DFT results

Hf3TaS2Te5Se in Pm, -1.5% (010) biaxial strain | DFT-LDA | calculated bandgap: 0.00 eV
Fr2Pt2Br3Cl3 in R-3m | PET-MAD-S 1.6 (machine-learned potential) | softest optical mode frequency at q = 0 (negative if unstable): 42.12 cm⁻¹
SrBaBi in I4/mmm | r²SCAN | V/N: 41.5 Å³/atom
Ni2CuIn2 in P3m1 | GGA-PBEsol | DOS near EF (about ±0.2 eV): 0.576 states/eV per atom | GH: 38.69 GPa | VRH Young's modulus: 105.0 GPa | elastic stiffness constant C11: 184.7 GPa | elastic stiffness constant C12: 114.0 GPa | elastic stiffness constant C13: 66.77 GPa
Cd2HfTiO6 in R3, +1.5% [0001] uniaxial strain | HSE | calculated bandgap: 4.57 eV
BaAlInPo4 in P422 | r²SCAN | hole conductivity effective mass (directional harmonic mean): 0.241 mₑ | median photon energy hν for optical transitions: 3.842 eV | ΔE relative to the I222 configuration: 2.796 meV/atom
Au2CuPbS4 in I-42m | PET-OMat-S (machine-learned potential) | V/N: 23.2 Å³/atom
Fe5Pt4Ni in P4/mmm, +1.5% [001] uniaxial strain | r²SCAN (remark: doubtful) | elastic strain energy: 1.884 meV/atom
Y4SnSbS2 in P2/m, -1.6% (010) biaxial strain | HSE | V/N: 24.9 Å³/atom
GaSc2N3 in Cmcm, ordered Cmcm structure with 67% unlike-atom pairs | r²SCAN | calculated bandgap: 1.73 eV
VFeIrNi in Pmmm, +1% (001) biaxial strain | GGA-PBEsol (remark: doubtful) | V/N: 12.1 Å³/atom
C14H8Se2 in Pbca, at a pressure of 2 GPa | HSE06+D3 | electron effective mass m*: 1.65 mₑ
Tl2SnF2Cl4 in C2/m, +1% (001) biaxial strain | r2SCAN+rVV10 | electron effective mass m*: 0.81 mₑ
Zr5TaGe4 in P4/m, +1% (001) biaxial strain | GGA-PBEsol | elastic strain energy: 2.518 meV/atom | avg. in-plane stress (+ = tension): 2.350 GPa
PdCoSn in P4/nmm | MACE-MPA-0 (machine-learned potential) | V/N: 16.3 Å³/atom
Ba2Ag4InSi3 in P-4m2 | r²SCAN | DOS near EF (about ±0.2 eV): 0.462 states/eV per atom
Mg3RhO6 in R-3 | r²SCAN | density: 4.261 g/cm3 | mean nearest-neighbour distance: 1.948 Å | unit cell dimension a: 8.539 Å | unit cell dimension c: 10.07 Å | average Rh-site bond length (6 nearest neighbors): 1.922 Å
TiNi5 in C2/m | PET-OMat-S (machine-learned potential) | bulk modulus B: 191 GPa
TaNb3N4 in C2/c | PET-OMat-S (machine-learned potential) | enthalpy of formation: -1.08 eV atom⁻¹
C46H26Br6N8O12 in P-1, at a pressure of 2 GPa | SOGGA (remark: doubtful) | hole conductivity effective mass (directional harmonic mean): 3.343 mₑ
Rb2Sn2AsBi in P3m1 | r²SCAN | bulk modulus B: 24 GPa
La4Pd3Rh in P-1 | WC | DOS near EF (about ±0.4 eV): 0.717 states/eV per atom
InN in F-43m, +4.5% shear strain between [110] and [001] | GGA-PBEsol | calculated bandgap: 0.00 eV; vs measured: unstrained InN (zincblende, F-43m): band gap 0.61 eV (direct)
HfZr2Hg3 in I4/mmm, in the unit cell of HfZr2Zn3 | GGA-PBEsol (remark: doubtful: the average over energy may be far from the value at the Fermi level itself, and can even change the other way) | DOS near EF (about ±0.4 eV): 0.688 states/eV per atom
IrCuAl2 in Cmme, -2.4% [010] uniaxial strain | PET-OMat-S (machine-learned potential) | elastic strain energy: 6.970 meV/atom | uniaxial normal stress (compression negative): -6.939 GPa
MgPtNiIn in F-43m, -1% [111] uniaxial strain | r²SCAN | V/N: 15.6 Å³/atom
Fe4CuAl5 in P4/mmm | EAM (force field) | GH: 25.97 GPa | VRH Young's modulus: 69.51 GPa | elastic stiffness constant C11: 105.8 GPa | elastic stiffness constant C12: 71.92 GPa | elastic stiffness constant C13: 71.79 GPa | elastic stiffness constant C33: 66.76 GPa
SnWSe4 in P2/m | rev-vdW-DF2 | average W-site bond length (6 nearest neighbors): 2.555 Å
LaAgPb in P63mc | OFR2 | enthalpy of formation: -0.59 eV atom⁻¹
V4CrCo3 in P4/mmm, -1% (001) biaxial strain | PBEsol+DMFT | largest local d moment surviving at long times in the paramagnet: 0.789 μB | maximum short-time (τ = 0) d-shell moment: 1.957 μB | quasiparticle mass renormalization: 1.884
C5H10N2O6 in P21 | r2SCAN+D3(BJ) | softest optical mode frequency at q = 0 (negative if unstable): 60.51 cm⁻¹
MgLa3N in Pmmm | r2SCAN+rVV10 (remark: doubtful: it includes the strain energy of another functional's geometry) | enthalpy of formation: -0.70 eV atom⁻¹